Task: estimate the HSE06@PBE result for the (001) surface of rutile HfO$_{2}$ in P4$_{2}$/mnm, no. 136 (11.2 Å thick layer).
Answer: calculated E$_{g}$^dir 5.140 eV
Experiment gives bulk HfO2 (phase not stated) a smallest direct gap of 5.9 eV.